[r²SCAN+rVV10//rev-vdW-DF2] the reaction Ru(C6H6)(tmm)* → Ru(C6H6)* + tmm* on Ru(0001) precovered with 3.1 tmm per nm², 1.59 nm² cell, tmm: trimethylenemethane (remark: the same calculation in rev-vdW-DF2 missed its lab check on clean surfaces' barriers; only an estimate, as no saddle converged): activation barrier from the adsorbed reactant = 6.37 eV, energy of the transition state relative to the gas-phase reactant = 5.73 eV
[r²SCAN+rVV10//rev-vdW-DF2] CH3CHCH2* → CH3CHCH* + H* on Al/Ru-terminated RuAl(110) (remark: the same calculation in rev-vdW-DF2 missed its lab check; the slab's lower magnetic state isn't used): activation barrier from the adsorbed reactant = 0.25 eV, energy of the transition state relative to the gas-phase reactant = -1.30 eV
[rev-vdW-DF2] decomposition of surface-bound CCHCHCHCC to surface-bound CCCHCHCC and hydrogen adatom on Rh(100) (remark: this method missed its lab check): activation barrier from the adsorbed reactant = 0.51 eV
[rev-vdW-DF2] dissociation of adsorbed CH3OH to adsorbed CH3O and H on Ir(211) with 1.6 preadsorbed acetylacetonate ligands per nm², 1.82 nm² cell, acac: acetylacetonate (remark: this method missed its lab check on clean surfaces' barriers; the layer has a lower arrangement that the search missed; the barrier may be too high, as the path starts above the reactants' lowest state; the search may have missed a lower arrangement of the layer): activation barrier from the adsorbed reactant = 0.89 eV, reverse activation barrier from the separately adsorbed products = 1.37 eV
[r²SCAN+rVV10//rev-vdW-DF2] the reaction HCOOH* → HCO* + OH* on Mo(110) precovered with 1.7 C6H6 per nm², 1.75 nm² cell (remark: the same calculation in rev-vdW-DF2 missed its lab check on clean surfaces' barriers): activation barrier from the adsorbed reactant = 0.17 eV, reverse activation barrier from the separately adsorbed products = 1.72 eV